{"compound": "rhombohedral GaInSSe", "space_group": "R3m", "method": "PBEsol", "heat of formation [eV per atom]": -0.41}
{"compound": "orthorhombic W5Cu", "space_group": "Cmmm", "method": "PBEsol", "heat of formation [eV per atom]": 0.30}
{"compound": "hexagonal MgRhZn", "space_group": "P-62m", "method": "PBEsol", "heat of formation [eV per atom]": -0.30}
{"compound": "MoP2", "space_group": "C2/m", "method": "r2SCAN", "heat of formation [eV per atom]": -0.52}
{"compound": "rhombohedral Ta2Mo3", "space_group": "R-3m", "method": "r2SCAN+SOC", "heat of formation [eV per atom]": -0.19}
{"compound": "ZrAuCuZn", "space_group": "F-43m", "method": "HSE06", "heat of formation [eV per atom]": -0.39}
{"compound": "cubic MgPtZnIn", "space_group": "F-43m", "method": "HSE06", "heat of formation [eV per atom]": -0.44}
{"compound": "hexagonal TaP2", "space_group": "P6/mmm", "method": "HSE06", "heat of formation [eV per atom]": 0.29}
{"compound": "Ca3Ag2Ga", "space_group": "P4/mmm", "method": "MACE-MPA-0 (machine-learned potential)", "heat of formation [eV per atom]": -0.37}
{"compound": "NbCr2C2", "space_group": "R-3m", "method": "r2SCAN", "heat of formation [eV per atom]": -0.11}
{"compound": "stannite-type Cu2CdSiTe4", "method": "r2SCAN", "heat of formation [eV per atom]": -0.23}
{"compound": "rhombohedral Ta2Fe3Mn", "space_group": "R-3m", "method": "PBEsol", "remark": "doubtful", "heat of formation [eV per atom]": -0.26}
{"compound": "Sc4AsSb3", "space_group": "Cmmm", "method": "AM05", "heat of formation [eV per atom]": -1.03}
{"compound": "hexagonal Ag3Sn", "space_group": "P6_3/mmc", "method": "LDA", "remark": "doubtful: it includes the strain energy of another functional's geometry", "heat of formation [eV per atom]": 0.00, "observed": "Ag3Sn (ε, Pmmn): formation enthalpy -16.7 kJ/mol (298 K, nominal composition Ag0.744Sn0.256, tin solution calorimetry)"}
{"compound": "orthorhombic Ag2SiS2Te", "space_group": "Imm2", "method": "PET-OMat-S (machine-learned potential)", "heat of formation [eV per atom]": -0.27}
{"compound": "Mo4SnGeC2", "space_group": "P-6m2", "method": "PET-MAD-S 1.6 (machine-learned potential)", "heat of formation [eV per atom]": -0.07}
{"compound": "monoclinic InGaBAlP4", "space_group": "Pm", "method": "BLYP", "heat of formation [eV per atom]": -0.30}
{"compound": "Sc3Se2P2", "space_group": "C2/m", "method": "r2SCAN+D3(BJ)", "heat of formation [eV per atom]": -1.59}
{"compound": "NiPt3", "space_group": "Pmmm", "method": "MACE-MPA-0 (machine-learned potential)", "heat of formation [eV per atom]": -0.04}
{"compound": "In3GaN2As2", "space_group": "Cm", "method": "r2SCAN+SOC", "heat of formation [eV per atom]": -0.15}
{"compound": "In2Ga2As2PSb", "space_group": "Cmm2", "method": "PBEsol", "heat of formation [eV per atom]": -0.18}
{"compound": "orthorhombic CuInTe2", "space_group": "Pmn2_1", "method": "PBEsol", "heat of formation [eV per atom]": -0.18, "observed": "CuInTe2 (I-42d): formation enthalpy -107.1 kJ/mol"}
{"compound": "tetragonal GeSn4SeTe4", "space_group": "I4mm", "method": "PBEsol", "heat of formation [eV per atom]": -0.26}
{"compound": "rhombohedral WTi2ZrC4", "space_group": "R3m", "method": "MACE-MPA-0 (machine-learned potential)", "heat of formation [eV per atom]": -0.64}